Q: What does r2SCAN+SOC give for Hf1 N6 Ti5 (space group P$\bar{1}$) (remark: doubtful: it includes the strain energy of another functional's geometry)?
A: The formation energy from the elements is -1.93 eV atom⁻¹.

Q: What does DFT (PBEsol) give for ilmenite TiFeO3 (space group R-3) (+2% uniaxial strain along [0001])?
A: The average transverse strain is -0.544 %.

Q: What does SevenNet-l3i5 (machine-learned potential) give for Co1 Fe3 Ni8 (space group Pmmm) (remark: without LO-TO splitting)?
A: The highest optical phonon frequency at Γ is 275 cm-1.

Task: estimate the r2SCAN+SOC result for YInF6 (space group P4/mmm) (+1.5% biaxial strain in the (110) plane, other dimensions held).
Answer: calculated lowest direct band-gap energy E$_{dir}$ 5.546 eV

In the lab, unstrained SiC (α, P63mc) shows an electron mass of 0.6 m_e (averaged effective mass).
Task: estimate the GFN1-xTB (tight binding) result for 24R-silicon carbide (+1.5% axial strain in the [11$\bar{2}$0] direction).
Answer: electron effective mass m* 0.59 m_e

Task: estimate the RPBE+D3 result for As3 Sb1 (space group Pm) (+0.8% axial strain in the [001] direction).
Answer: calculated band gap 0.00 eV

Task: estimate the DFT (PBE) result for F6 Li1 Na5 (space group C2/m).
Answer: electron effective mass m* 0.60 m_e

Task: estimate the DFT (PBEsol) result for ordered Ge$_{1.5}$Si$_{1.5}$N$_4$ (space group R$\bar{3}$m) (-1.2% axial strain in the [0001] direction).
Answer: calculated band gap 2.62 eV